{"compound": "amorphous SiO2 surface model (OH coverage = 4.1 nm⁻²)", "system": "band of the torsion of CH3 bonded to C (one mode per cell) at the reacting site after the step O-H* + SiMe3(NEt2) → O-SiMe2(NEt2)* + CH4, computational cell 1.5 nm² in area", "method": "rev-vdW-DF2", "remark": "not checked against measurements; one small patch, and a learned potential made the glass; the product may have lower forms; less sure, as it couples to atoms that were held", "surface-normal component of the infrared intensity per cell [km/mol]": 0.4}